With HSE06 with spin–orbit coupling, we obtain for holes in Bi2SeS2 (R-3m) a thermoelectric power at room temperature and a carrier density of 1e+18 cm⁻³ of 572 uV/K, a thermoelectric power at room temperature and a carrier density of 1e+19 cm⁻³ of 383 uV/K, a thermoelectric power at room temperature and a carrier density of 1e+20 cm⁻³ of 222 uV/K and a thermoelectric power at room temperature and a carrier density of 1e+21 cm⁻³ of 75 uV/K.

With r2SCAN with spin–orbit coupling, we obtain for electrons in the conduction band of bismuth triiodide (No. 162) a thermoelectric power at room temperature and a carrier density of 1e+18 cm⁻³ of -368 uV/K, a thermoelectric power at room temperature and a carrier density of 1e+19 cm⁻³ of -183 uV/K, a thermoelectric power at room temperature and a carrier density of 1e+20 cm⁻³ of -60 uV/K and a thermoelectric power at room temperature and a carrier density of 1e+21 cm⁻³ of -30 uV/K.

With HSE06 with spin–orbit coupling, we obtain for hole transport in cubic rubidium hexabromotellurate a thermoelectric power at room temperature and a carrier density of 1e+18 cm⁻³ of 689 uV/K, a thermoelectric power at room temperature and a carrier density of 1e+19 cm⁻³ of 491 uV/K, a thermoelectric power at room temperature and a carrier density of 1e+20 cm⁻³ of 292 uV/K and a thermoelectric power at room temperature and a carrier density of 1e+21 cm⁻³ of 90 uV/K.

Calculations on electrons in the conduction band of Ag₂BaSe₄Si (No. 121) with HSE06 with spin–orbit coupling yield a thermoelectric power at room temperature and a carrier density of 1e+18 cm⁻³ of -282 uV/K, a thermoelectric power at room temperature and a carrier density of 1e+19 cm⁻³ of -112 uV/K and a thermoelectric power at room temperature and a carrier density of 1e+20 cm⁻³ of -30 uV/K.

Calculations on electrons in the conduction band of barite-type potassium perchlorate with HSE06 with spin–orbit coupling yield a thermoelectric power at room temperature and a carrier density of 1e+18 cm⁻³ of -419 uV/K, a thermoelectric power at room temperature and a carrier density of 1e+19 cm⁻³ of -227 uV/K and a thermoelectric power at room temperature and a carrier density of 1e+20 cm⁻³ of -77 uV/K.

With r2SCAN with spin–orbit coupling, we obtain for hole transport in strontium nitride bromide (No. 166) (remark: The holes are so heavy that they may hop rather than move in bands, which the calculation assumes) a thermoelectric power at room temperature and a carrier density of 1e+18 cm⁻³ of 869 uV/K, a thermoelectric power at room temperature and a carrier density of 1e+19 cm⁻³ of 671 uV/K, a thermoelectric power at room temperature and a carrier density of 1e+20 cm⁻³ of 474 uV/K and a thermoelectric power at room temperature and a carrier density of 1e+21 cm⁻³ of 282 uV/K.

Calculations on hole transport in As₂CaCu₄ (No. 166) with r2SCAN with spin–orbit coupling (remark: The undoped crystal's own electrons and holes change the coefficient by 10 μV/K or more up to 10²¹ per cm³ at 300 K, up to 10²¹ at 600 K and up to 10²¹ at 900 K, and the second set's often at heavier doping and lower temperature too. Those values, of which some even have their sign reversed, hang on the overlap, and on giving electrons and holes the same relaxation time. r2SCAN can close a real gap. HSE06 gives these bands no gap) yield a thermoelectric power at room temperature and a carrier density of 1e+18 cm⁻³ of -10 uV/K, a thermoelectric power at room temperature and a carrier density of 1e+19 cm⁻³ of -10 uV/K, a thermoelectric power at room temperature and a carrier density of 1e+20 cm⁻³ of -11 uV/K and a thermoelectric power at room temperature and a carrier density of 1e+21 cm⁻³ of -15 uV/K.

With r2SCAN with spin–orbit coupling, we obtain for electrons in the conduction band of AlF₆Rh (No. 148) (remark: The electrons are so heavy that they may hop rather than move in bands, which the calculation assumes) a thermoelectric power at room temperature and a carrier density of 1e+18 cm⁻³ of -793 uV/K, a thermoelectric power at room temperature and a carrier density of 1e+19 cm⁻³ of -594 uV/K, a thermoelectric power at room temperature and a carrier density of 1e+20 cm⁻³ of -396 uV/K and a thermoelectric power at room temperature and a carrier density of 1e+21 cm⁻³ of -202 uV/K.

Calculations on hole transport in Cl₂La₃Si₃ (No. 12) with HSE06 with spin–orbit coupling yield a thermoelectric power at room temperature and a carrier density of 1e+18 cm⁻³ of -3 uV/K, a thermoelectric power at room temperature and a carrier density of 1e+19 cm⁻³ of -3 uV/K, a thermoelectric power at room temperature and a carrier density of 1e+20 cm⁻³ of -3 uV/K and a thermoelectric power at room temperature and a carrier density of 1e+21 cm⁻³ of -14 uV/K.

With HSE06 with spin–orbit coupling, we obtain for electrons in Ba2MgMoO6 (Fm-3m) a thermoelectric power at room temperature and a carrier density of 1e+18 cm⁻³ of -621 uV/K, a thermoelectric power at room temperature and a carrier density of 1e+19 cm⁻³ of -423 uV/K, a thermoelectric power at room temperature and a carrier density of 1e+20 cm⁻³ of -231 uV/K and a thermoelectric power at room temperature and a carrier density of 1e+21 cm⁻³ of -80 uV/K.

With HSE06 with spin–orbit coupling, we obtain for holes in Ba2CaMoO6 (Fm-3m) a thermoelectric power at room temperature and a carrier density of 1e+18 cm⁻³ of 755 uV/K, a thermoelectric power at room temperature and a carrier density of 1e+19 cm⁻³ of 557 uV/K, a thermoelectric power at room temperature and a carrier density of 1e+20 cm⁻³ of 360 uV/K and a thermoelectric power at room temperature and a carrier density of 1e+21 cm⁻³ of 173 uV/K.

Calculations on electrons in the conduction band of yttrium tantalate (No. 14) with HSE06 with spin–orbit coupling yield a thermoelectric power at room temperature and a carrier density of 1e+18 cm⁻³ of -528 uV/K, a thermoelectric power at room temperature and a carrier density of 1e+19 cm⁻³ of -333 uV/K, a thermoelectric power at room temperature and a carrier density of 1e+20 cm⁻³ of -156 uV/K and a thermoelectric power at room temperature and a carrier density of 1e+21 cm⁻³ of -29 uV/K.

Calculations on holes in CaPdF4 (I4/mcm) with r2SCAN with spin–orbit coupling (remark: The undoped crystal's own electrons and holes change the coefficient by 10 μV/K or more up to 10¹⁹ per cm³ at 900 K, and the second set's often at heavier doping and lower temperature too. Those values, of which some even have their sign reversed, hang on the gap, and on giving electrons and holes the same relaxation time. r2SCAN usually makes a gap too narrow. HSE06 gives these bands a gap of 3.42 eV; The holes are so heavy that they may hop rather than move in bands, which the calculation assumes) yield a thermoelectric power at room temperature and a carrier density of 1e+18 cm⁻³ of 811 uV/K, a thermoelectric power at room temperature and a carrier density of 1e+19 cm⁻³ of 612 uV/K, a thermoelectric power at room temperature and a carrier density of 1e+20 cm⁻³ of 414 uV/K and a thermoelectric power at room temperature and a carrier density of 1e+21 cm⁻³ of 219 uV/K.

With r2SCAN with spin–orbit coupling, we obtain for hole transport in lithium magnesium orthosilicate (No. 14) (remark: The holes are so heavy that they may hop rather than move in bands, which the calculation assumes) a thermoelectric power at room temperature and a carrier density of 1e+18 cm⁻³ of 758 uV/K, a thermoelectric power at room temperature and a carrier density of 1e+19 cm⁻³ of 559 uV/K, a thermoelectric power at room temperature and a carrier density of 1e+20 cm⁻³ of 361 uV/K and a thermoelectric power at room temperature and a carrier density of 1e+21 cm⁻³ of 166 uV/K.

With r2SCAN with spin–orbit coupling, we obtain for holes in Y3AlO6 (R-3) a thermoelectric power at room temperature and a carrier density of 1e+18 cm⁻³ of 700 uV/K, a thermoelectric power at room temperature and a carrier density of 1e+19 cm⁻³ of 502 uV/K, a thermoelectric power at room temperature and a carrier density of 1e+20 cm⁻³ of 305 uV/K and a thermoelectric power at room temperature and a carrier density of 1e+21 cm⁻³ of 116 uV/K.

Calculations on hole transport in Ba₂O₇Si₂Zn (No. 15) with r2SCAN with spin–orbit coupling yield a thermoelectric power at room temperature and a carrier density of 1e+18 cm⁻³ of 677 uV/K, a thermoelectric power at room temperature and a carrier density of 1e+19 cm⁻³ of 479 uV/K, a thermoelectric power at room temperature and a carrier density of 1e+20 cm⁻³ of 284 uV/K and a thermoelectric power at room temperature and a carrier density of 1e+21 cm⁻³ of 114 uV/K.